Computed values

Compound, Space group, Functional, Formation enthalpy [eV atom⁻¹]
PuTl₃Na₃Br₈, R3̄m, r²SCAN+rVV10, -1.43
Zn₃Li₄KF₁₂, Im3̄, r2SCAN, -2.71
CuCa₂Po₄O₁₀Cl₂, P1̄, r²SCAN+U, -1.65
Pb₂Cs₃Br₃Cl₄, Immm, r²SCAN+rVV10, -1.74
Tb₂BaS₄, Pnma, r²SCAN+rVV10, -2.51
SrAs₂, Imma, r²SCAN+rVV10, -0.83
Ga₂Cu₉Sc₃, Immm, r2SCAN, -0.23
Ni₅HfSi, P4/mmm, r2SCAN, -0.44
NiTbGe, Pnma, r2SCAN, -0.84
PuK₂RbF₆, P2₁/c, r²SCAN+U, -3.42
MnCsI₂Br, I4cm, r²SCAN+U+rVV10, -1.33
CoFeP₂O₈, P1, r²SCAN+U, -2.01